First-principles data

Task: estimate the DFT (PBEsol) result for ordered Ga0.5In0.5As0.5Sb0.5 [P3m1].
Answer: formation enthalpy -0.14 eV atom⁻¹

Task: estimate the MACE-MPA-0 (machine-learned potential) result for ordered In0.5Ga0.5SbSeTe2 [Pm] (remark: doubtful: it includes the strain energy of another functional's geometry).
Answer: formation enthalpy -0.25 eV atom⁻¹